Computed values

Within r²SCAN-D4/SMD//B3LYP-D4, the aqueous cleavage of the Ge-Si bond of Ge(OH)-Si at a corner of a ten-atom cage cut from silicon and capped with H, as on a (111) face, with Si elsewhere (a cluster model of SiGe) by HF (extra explicit waters: 3, etchant: 1 M, mechanism: direct (no adduct), path: alternative to the lowest found) (remark: this method missed its lab check; rough, as a constrained structure stands in for a saddle; ωB97M-V's barriers for Ge and SiGe are far above those from measured etch rates) is found to have an overall free-energy barrier ΔG‡ (25 °C, largest climb from the reactants or any earlier minimum) of 148.5 kJ/mol.

the aqueous Zr(OH)3-OZr(OH)3 + HF2⁻ reaction (Zr–O cleavage, ZrO2 cluster model) (4 additional explicit H₂O, etchant at 1 mol L⁻¹, path starting with binding of the new group at the metal center) was studied in r²SCAN-D4/SMD//B3LYP-D4 (remark: this method missed its lab check; the metal has fewer neighbors than in many solids, so may react far more easily than its film; the metal may hold too few waters; ωB97M-V's barriers on metals are below measured ones; forms with a further bridge, which can be much lower, were left out), where its overall free-energy barrier ΔG‡ (25 °C, largest climb from the reactants or any earlier minimum) equals 48.6 kJ/mol and its log10 of the Eyring rate constant per bond (s⁻¹) at 25 °C and 1 M etchant equals 4.3.

Within ωB97M-V/C-PCM//B3LYP-D4, aqueous Si–N bond cleavage in Si(NH2)2(OH)-NHSiH3 (Si3N4 cluster model) by H2O with the assistance of HF (plus 3 explicit H2O, etchant conc. 1 M, proceeding associatively) (remark: this method missed its lab check; probably overstates the barrier, as another protonated group would leave first; ωB97M-V's Si-N barriers are far below those from measured etch rates) is found to have a largest free energy barrier at 25 °C measured from the reactants or any preceding on- or off-pathway minimum of 71.6 kJ/mol and a log10 of the Eyring rate constant per bond (s⁻¹) at 25 °C and 1 M etchant of 0.3.

Within ωB97M-V/C-PCM//B3LYP-D4, the aqueous cleavage of the Ti-N bond of Ti(OOH)(OH)2-NHTi(OH)3 (a cluster model of titanium nitride in peroxide) by HF2⁻ (alternative path (not the lowest found) with the incoming ligand adding to the metal first, 3 extra explicit waters, 1 M etchant) (remark: this method missed its lab check; the metal has fewer neighbors than in many solids, so may react far more easily than its film; the metal may hold too few waters; ωB97M-V's barriers on metals are below measured ones; forms with a further bridge, which can be much lower, were left out) is found to have an overall free-energy barrier ΔG‡ (25 °C, largest climb from the reactants or any earlier minimum) of 41.0 kJ/mol.

the aqueous oxidation of the Si-H bond of SiF3-H by peracetic acid with HF (cluster + 3 explicit waters, 1 mol dm⁻³ etchant as a preassociated complex, competing non-lowest path, multistep oxidation) was studied in PBE0-D3(BJ)/SMD//B3LYP-D4 (remark: this method missed its lab check), where its overall free-energy barrier ΔG‡ (25 °C, largest climb from the reactants or any earlier minimum) equals 55.8 kJ/mol.

Within r²SCAN-D4/SMD//B3LYP-D4, the aqueous cleavage of the Ge-Si bond of Ge(OH)-Si at a corner of a ten-atom cage cut from silicon and capped with H, as on a (111) face, with Si elsewhere (a cluster model of SiGe) by HF2⁻ (1 M etchant, +3 explicit H2O, direct reaction, no adduct formed) (remark: this method missed its lab check; a lower path may exist; ωB97M-V's barriers for Ge and SiGe are far above those from measured etch rates) is found to have an overall free-energy barrier ΔG‡ (25 °C, largest climb from the reactants or any earlier minimum) of 134.5 kJ/mol and a log10 of the Eyring rate constant per bond (s⁻¹) at 25 °C and 1 M etchant of -10.8.

the aqueous cleavage of the Si-O bond of Si(OH)2F-OSiH3 (a cluster model of SiO2) by water (4 further explicit waters, in pure water, associative path) was studied in ωB97M-V/C-PCM//B3LYP-D4 (remark: this method missed its lab check), where its overall free-energy barrier ΔG‡ (25 °C, largest climb from the reactants or any earlier minimum) equals 63.0 kJ/mol and its log10(k_Eyring/s⁻¹) per bond at 25 °C in pure water equals 1.8.

the aqueous oxidation of the Ge-Si bond of Ge(SiH3)3-SiH3 (a cluster model of SiGe) by H2O2 with HF (3 further explicit waters, etchant at 1 mol/L, its parts already together, multistep oxidation) was studied in ωB97M-V/SMD//B3LYP-D4 (remark: this method missed its lab check; ωB97M-V's barriers for Ge and SiGe are far above those from measured etch rates), where its overall free-energy barrier ΔG‡ (25 °C, largest climb from the reactants or any earlier minimum) equals 118.5 kJ/mol and its log10 of the per-bond transition state theory rate in s⁻¹ at 25 °C with 1 M preformed etchant complex equals -8.0.

Within PBE0-D3(BJ)/SMD//B3LYP-D4, breaking of the Hf–O bond of cluster Hf(OH)3–OY(OH)2(H2O) (model of doped or mixed HfO2) by HF with H3O⁺ in water (route starting with metal binding of the new group, in 1 M pre-associated etchant with 3 extra explicit solvent waters) (remark: this method missed its lab check; the metal has fewer neighbors than in many solids, so may react far more easily than its film; the metal may hold too few waters; ωB97M-V's barriers on metals are below measured ones; forms with a further bridge, which can be much lower, were left out) is found to have an overall free-energy barrier ΔG‡ (25 °C, largest climb from the reactants or any earlier minimum) of 43.0 kJ/mol and a log10 of the per-bond transition state theory rate in s⁻¹ at 25 °C with 1 M preformed etchant complex of 5.3.

the aqueous oxidation of the Si-H bond of Si-H at a corner of a ten-atom cage cut from silicon and capped with H, as on a (111) face (a cluster model of silicon) by H2O2 with HF (one-step oxidation mechanism, with 3 additional explicit waters, etchant as a preformed complex at 1 M) was studied in LC-ωPBE-D3(BJ)/SMD//B3LYP-D4 (remark: this method missed its lab check), where its overall free-energy barrier ΔG‡ (25 °C, largest climb from the reactants or any earlier minimum) equals 166.7 kJ/mol and its log10 of the per-bond transition state theory rate in s⁻¹ at 25 °C with 1 M preformed etchant complex equals -16.4.

the Ti-O bond-breaking reaction in wet etching of Ti silicate by aqueous H3PO4 (cluster model Ti(OH)3-OSi(OH)3) (alternative path (not the lowest found) with the incoming ligand adding to the metal first, 3 extra explicit waters, 1 M etchant) was studied in ωB97M-V/C-PCM//B3LYP-D4 (remark: this method missed its lab check; the metal has fewer neighbors than in many solids, so may react far more easily than its film; the metal may hold too few waters; ωB97M-V's barriers on metals are below measured ones; forms with a further bridge, which can be much lower, were left out), where its overall free-energy barrier ΔG‡ (25 °C, largest climb from the reactants or any earlier minimum) equals 53.5 kJ/mol.

the wet-etch step in which H3PO4 in water breaks the Si-O bond of the SiO2 cluster model Si(OH)2F-OSi(OH)3 (3 extra explicit H2O, [etchant] = 1 M, associative alternative to the lowest pathway found) was studied in r²SCAN-D4/SMD//B3LYP-D4 (remark: this method missed its lab check), where its overall free-energy barrier ΔG‡ (25 °C, largest climb from the reactants or any earlier minimum) equals 56.8 kJ/mol.

the aqueous cleavage of the Si-H bond of Si(OH)-H on an edge of a ten-atom cage cut from silicon and capped with H, as on a (100) face (a cluster model of silicon) by OH⁻ with N(CH3)4⁺ (3 further explicit waters, etchant at 1 mol/L, its parts already together, associative path) was studied in r²SCAN-D4/SMD//B3LYP-D4 (remark: this method missed its lab check), where its overall free-energy barrier ΔG‡ (25 °C, largest climb from the reactants or any earlier minimum) equals 57.6 kJ/mol and its log10 of the per-bond transition state theory rate in s⁻¹ at 25 °C with 1 M preformed etchant complex equals 2.7.

Si cluster model Si(SiH3)3-H undergoing Si-H oxidation by H2O2 in water (with 3 more explicit water molecules and 1 mol dm⁻³ etchant, oxidation in more than one step, not the most favourable route found) was studied in DLPNO-CCSD(T)/CBS//B3LYP-D4 plus ωB97M-V/SMD solvation (remark: this method missed its lab check), where its overall free-energy barrier ΔG‡ (25 °C, largest climb from the reactants or any earlier minimum) equals 156.3 kJ/mol.

aqueous-phase scission of the silicon–germanium bond in SiH2(OH)-GeH3 (a molecular model for SiGe) by the F⁻ ion (plus 3 explicit H2O, etchant conc. 1 M, proceeding associatively) was studied in r²SCAN-D4/SMD//B3LYP-D4 (remark: this method missed its lab check; rough, as its top isn't a saddle; ωB97M-V's barriers for Ge and SiGe are far above those from measured etch rates), where its overall free-energy barrier ΔG‡ (25 °C, largest climb from the reactants or any earlier minimum) equals 30.6 kJ/mol and its log10 of the Eyring rate constant per bond (s⁻¹) at 25 °C and 1 M etchant equals 7.4.

the aqueous cleavage of the Ge-Ge bond of Ge(GeH3)2(OH)-GeH3 (a cluster model of germanium) by water (helped by NH3) (3 further explicit waters, etchant at 1 mol/L, associative path) was studied in LC-ωPBE-D3(BJ)/SMD//B3LYP-D4 (remark: this method missed its lab check; ωB97M-V's barriers for Ge and SiGe are far above those from measured etch rates), where its overall free-energy barrier ΔG‡ (25 °C, largest climb from the reactants or any earlier minimum) equals 119.8 kJ/mol and its log10 of the Eyring rate constant per bond (s⁻¹) at 25 °C and 1 M etchant equals -8.2.

Within ωB97M-V/C-PCM//B3LYP-D4, Ge-Si bond oxidation in an aqueous medium with ClO⁻ as the oxidant (SiGe represented by a Ge(SiH3)3-SiH3 cluster) (1 M etchant plus 3 more explicit water molecules, one-step oxidation channel, not the lowest channel identified) (remark: this method missed its lab check; only the oxidant's O transfer was searched, and its Cl transfer may be much faster; ωB97M-V's barriers for Ge and SiGe are far above those from measured etch rates) is found to have an overall free-energy barrier ΔG‡ (25 °C, largest climb from the reactants or any earlier minimum) of 53.4 kJ/mol.

Within r²SCAN-D4/SMD//B3LYP-D4, the aqueous cleavage of the Si-O bond of SiF2-O in the ring SiF2O(SiH2O) (a cluster model of strained SiO2) by F⁻ (plus 3 explicit H2O, etchant conc. 1 M, proceeding associatively) (remark: this method missed its lab check; rough, as its top isn't a saddle) is found to have an overall free-energy barrier ΔG‡ (25 °C, largest climb from the reactants or any earlier minimum) of 30.4 kJ/mol and a log10 of the Eyring rate constant per bond (s⁻¹) at 25 °C and 1 M etchant of 7.5.

the aqueous cleavage of the Si-N bond of Si(OSi(OH)3)(OH)2-NHSiH3 (a cluster model of nitride with silica on it) by two HF (explicit solvation by 3 extra waters, 1 molar etchant in preassociated form, associative channel) was studied in LC-ωPBE-D3(BJ)/SMD//B3LYP-D4 (remark: this method missed its lab check; ωB97M-V's Si-N barriers are far below those from measured etch rates), where its overall free-energy barrier ΔG‡ (25 °C, largest climb from the reactants or any earlier minimum) equals 35.0 kJ/mol and its log10 of the per-bond transition state theory rate in s⁻¹ at 25 °C with 1 M preformed etchant complex equals 6.7.

the aqueous cleavage of the Si-C bond of Si(OH)3-CH3 (a cluster model of a low-k organosilicate) by acid hydrolysis with H3O⁺ (1 further explicit water, etchant at 1 mol/L, dissociative path) was studied in ωB97M-V/C-PCM//B3LYP-D4 (remark: this method missed its lab check; with so few waters the barrier may be far off), where its overall free-energy barrier ΔG‡ (25 °C, largest climb from the reactants or any earlier minimum) equals 151.0 kJ/mol and its log10 of the Eyring rate constant per bond (s⁻¹) at 25 °C and 1 M etchant equals -13.7.

the aqueous reaction SiF2NH(SiH2NH)3 (ring cluster model of silicon nitride) + H3O⁺ with acid hydrolysis of the Si–N bond at SiF2-NH (3 extra explicit H2O, [etchant] = 1 M, associative alternative to the lowest pathway found) was studied in PBE0-D3(BJ)/SMD//B3LYP-D4 (remark: this method missed its lab check; a structure keeps a stray imaginary mode; ωB97M-V's Si-N barriers are far below those from measured etch rates), where its overall free-energy barrier ΔG‡ (25 °C, largest climb from the reactants or any earlier minimum) equals 57.6 kJ/mol.

the aqueous cleavage of the Si-O bond of Si(C(CH3)3)(CH3)2-OSiH3 (a cluster model of a silylated oxide or low-k film) by F⁻ (plus 3 explicit H2O, etchant conc. 1 M, proceeding associatively) was studied in ωB97M-V/C-PCM//B3LYP-D4 (remark: this method missed its lab check), where its overall free-energy barrier ΔG‡ (25 °C, largest climb from the reactants or any earlier minimum) equals 104.3 kJ/mol and its log10 of the Eyring rate constant per bond (s⁻¹) at 25 °C and 1 M etchant equals -5.5.

the aqueous cleavage of the Si-As bond of SiF3-AsH2 (a cluster model of arsenic-doped silicon) by OH⁻ (3 further explicit waters, etchant at 1 mol/L, associative path) was studied in ωB97M-V/SMD//B3LYP-D4 (remark: this method missed its lab check), where its overall free-energy barrier ΔG‡ (25 °C, largest climb from the reactants or any earlier minimum) equals 46.7 kJ/mol and its log10 of the Eyring rate constant per bond (s⁻¹) at 25 °C and 1 M etchant equals 4.6.

rupture of the silicon–oxygen bond of the low-k organosilicate model compound Si(CH3)(OH)2-OSiH3 by H3PO4 in an aqueous medium (no additional explicit H2O molecules, 1 mol/L etchant, direct route without an adduct) was studied in LC-ωPBE-D3(BJ)/SMD//B3LYP-D4 (remark: this method missed its lab check), where its overall free-energy barrier ΔG‡ (25 °C, largest climb from the reactants or any earlier minimum) equals 96.5 kJ/mol and its log10 of the Eyring rate constant per bond (s⁻¹) at 25 °C and 1 M etchant equals -4.1.